formula; symmetry; case; theory; remark; result
XeF2 on (1×1)-H/Ru(0001), H at fcc sites; -; coverage 0.99 per nm², intact; r2SCAN+rVV10; at best metastable, as a reacted form is lower in r2SCAN+rVV10; "distortion energy of the surface on adsorption 0.00 eV; adsorbate distortion energy 0.00 eV; interaction energy (E_int) of the distorted fragments, adsorbate and surface -0.31 eV; non-local van der Waals contribution to the adsorption energy -0.22 eV; change in zero-point energy upon adsorption 0.00 eV; highest adsorbate harmonic frequency 534 1/cm"
amorphous Al2SiO5; -; reaction Si-O + HF → Si-F + H-O of one molecule with one Si-O bond, at one 1.58 Å bond picked for a low transition state, with the attacked Si bonded to 4 O, and the leaving O to 1 Si and 1 Al at an angle of 142° to the bond, with the molecule beside it, before it reacts; r2SCAN+rVV10; a learned potential made the glass; "QTAIM charge of the attacked Si center 3.24 e; AIM charge on the departing oxygen atom -1.62 e; Bader charge on the F atom of the molecule -0.80 e; transferred-H Bader charge 0.74 e"
InGaZnO4 in the amorphous phase; -; "O atom (bonded to 1 Ga and 2 Zn; 3.00 Å from the defect) at an O vacancy holding one H (charge +1; as H on metal; the missing O was bonded to 1 In, 1 Ga and 1 Zn; nearest metals Ga at 1.8 Å, Zn at 2.1 Å, In at 2.4 Å, Zn at 3.0 Å and Ga at 3.5 Å)"; r2SCAN; "not checked against measurements; a learned potential made the glass; includes a lasting rearrangement of the glass; without the cell's charged background, about 0.2 eV higher per unit of positive charge; with the core hole its sign may differ"; "initial-state O 1s core-level shift (CLS) from the mean O binding energy in the defect-free film -0.22 eV; initial-state ΔBE(O 1s) vs. the same atom without the defect 0.23 eV"
(0001) face of α-quartz (SiO2) carrying 9.7 geminal silanol groups per square nanometre; -; ordered monolayer of the aminosilane C16H21NSi (O-H* + R-SiMe2(NMe2) → O-SiMe2R* + HNMe2, R = biphenyl-4-yl), 3.25 molecules per nm², 2 per cell; BEEF-vdW on rev-vdW-DF2 geometries; "this kind of calculation missed its lab check; such changes were mostly too negative"; change in work function after coating, taken as the vacuum-level step with band bending neglected -1.55 eV
N adsorbed on clean Mo(100), coverage 5.1 nm⁻²; -; reaction N(g) → N(surface), 0.79 nm² cell; RPBE//r2SCAN+rVV10; "r2SCAN+rVV10 missed its lab check; r2SCAN+rVV10's magnetism here may be an artefact"; mean energy of reaction for building up this coverage from zero -7.19 eV
a free-standing (111) film of 5 cation layers cut from rhombohedral (R3) HfO2; -; indexed on a 5.1 × 5.1 × 5.1 Å cell, with 1 × (F⁻ added on the positive face and O replaced by F on the negative face) per 44 Å² cell; r2SCAN+rVV10; "not checked against measurements; it may have no barrier to the lower form; only metastable"; "E_surf (mean of both faces, relative to the crystal and free HF and H2O at 0 K) 0.80 J/m2; energy with respect to the bulk monoclinic (P21/c) phase and isolated HF and H2O molecules at 0 K 408.5 meV per cation; excess energy over the most stable geometry identified for the same slab 32 meV per cation; E_vac(P+ face) − E_vac(P− face) 0.55 eV"
Si(100)-(2×1), with one H on each dimer atom; -; etch step (*Si)2(*SiH)SiF + H2O(g) → (*Si)(*SiH)SiF(OH) + *SiH (H2O breaking the Si-Si back bond), 1.18 nm² cell; ωB97M-V//r2SCAN+rVV10 with a CCSD(T) cluster correction; not checked against measurements; "binding energy of the reactant on the surface before reaction (negative if bound) -0.34 eV; ΔE_rxn (separated reactants → product) -0.38 eV"
atomic H adsorbed on Al/Sc-terminated Al3Sc(111) precovered with 6.9 H per nm²; -; 2.03 nm² cell; rev-vdW-DF2; "this method missed its lab check on clean surfaces; the search may have missed a lower arrangement of the layer"; E_form (ref. H2(g)) -0.18 eV
zinc-blende InP; F-43m; Na on In's site, in its lowest form at each charge; HSE06; -; "relaxation volume in charge state -2 with the Fermi level at the valence band maximum 7.3 Å³; Ω_rel for q = -2 with E_F at the conduction-band minimum -21.1 Å³; rate of change of the formation energy with equibiaxial tensile strain in (001), charge -2, Fermi level at the top of the valence band -29 meV/%; strain derivative of the defect formation energy under uniaxial tension along [110], charge state -2, Fermi level at the VBM -15 meV/%"
bond scission of adsorbed SiI2CH3 that gives CH3* and SiI2* on Si-terminated WSi2(112) with the tetragonal crystal structure; -; -; harmonic transition-state theory on rev-vdW-DF2; "this method missed its lab check on barriers; only an estimate, as no saddle converged"; "log10 k_f(200 °C) in s⁻¹ 2.7; log10 k_f(300 °C) in s⁻¹ 4.4; log10 k_f(400 °C) in s⁻¹ 5.6"
Zr2Al2O7 glass; -; reaction Zr-O + H2O → Zr-OH + H-O of one molecule with one Zr-O bond, at one 2.06 Å bond picked as typical, with the attacked Zr bonded to 8 O, and the leaving O to 3 Zr at angles of 111° and 121° to the bond; PBE0-D3(BJ) on r2SCAN+rVV10 geometries; "the same calculation in r2SCAN+rVV10 missed its lab check on reaction energies; a learned potential made the glass; other bonds change too; the search is unsure in glasses with a metal; the attacked bond doesn't fully break"; Δ_rE relative to the infinitely separated molecule and glass, negative if exoergic 1.60 eV
gaseous dmae⁺; -; rearranged, cation of: 2-dimethylaminoethoxyl radical; ωB97M-V//ωB97X-D3(BJ); -; multiplicity of the most stable spin state 1
amorphous oxide with a metal composition of In:Ga:Zn = 2:1:1; -; "Zn atom (bonded to 4 O; 3.32 Å from the defect) at interstitial H (charge -1; as H on metal; nearest metals Zn at 1.7 Å, In at 2.0 Å, Ga at 2.7 Å, In at 3.2 Å and In at 3.3 Å)"; r2SCAN; "not checked against measurements; a learned potential made the glass; usually not the lowest form at this charge; without the cell's charged background, about 0.2 eV higher per unit of positive charge; with the core hole its sign may differ"; "initial-state Zn 1s core-level shift (CLS) from the mean Zn binding energy in the defect-free film 0.14 eV; initial-state ΔBE(Zn 1s) vs. the same atom without the defect -0.04 eV"
β-Si3N4; P63/m; Ge on Si's site, neutral; HSE06; -; "separation between the germanium atom and each of its 4 nearest nitrogen atoms 1.83 Å; k_stretch(Ge–N) for the 4 nearest N atoms 17.1 eV/Å²"
Cl at the Σ5 (310)[001] symmetric tilt grain boundary in fcc Cu; -; 1.24 solute atoms per nm²; RPBE; the same calculation in r2SCAN missed its lab check; most negative segregation energy among the sites, from the most stable site in bulk Cu (negative = attractive) -1.06 eV
wurtzite AlN co-doped with Ca (16.7% of cation sites) and Ti (16.7% of cation sites); -; (0001) film at 0% biaxial strain, one quasi-random Al32Ca8Ti8N48 cell; r2SCAN+rVV10; -; "mean in-plane Born effective charge of N (plane normal to c) -2.71 e; average Born effective charge of N, ∥ c -2.83 e"